* monoclinic HfO2, Mn-for-Hf substitution, charge 0, spin 3/2, about C1 symmetry, nucleus: O with 1 Mn at 1.84 Å and 2 Hf at 2.09 to 2.15 Å, 1.84 Å from the atom with the most spin: HSE06 spin-up minus spin-down p occupation in the atom's PAW sphere -0.007 electrons
* quartz (SiO2) in No. 154, Se-for-O substitution, charge -1, spin 1/2, about C1 symmetry, nucleus: O with 2 Si at 1.60 to 1.69 Å, 1.69 Å from the atom with the most spin: HSE06 (remark: this charge is never the stable one) spin-up minus spin-down p occupation in the atom's PAW sphere 0.077 electrons